Simulation summary

compound	space group	case	method	c13 [GPa]	c33 [GPa]	c44 [GPa]	VRH Poisson's ratio	vL (polycrystal) [km s⁻¹]	transverse acoustic velocity vT in polycrystalline form [km s⁻¹]
SrPdAs	P-6m2	constrained to the BaPdAs lattice	PBEsol	17.20	66.65	18.02	0.289	3.754	2.046